Computed values

When interstitial F in bixbyite In2O3 in Ia-3 (charge 0, spin 1/2, about C1 symmetry, nucleus: In with 6 O at 2.12 to 2.27 Å, 2.27 Å from the atom with the most spin) is calculated with PBEsol on HSE06 geometries (remark: the isotropic part lacks core polarization), the isotropic hyperfine coupling constant a_iso for ¹¹⁵In is -72.8 MHz and the b(¹¹⁵In) (A∥ = a + 2b) is -1.78 MHz.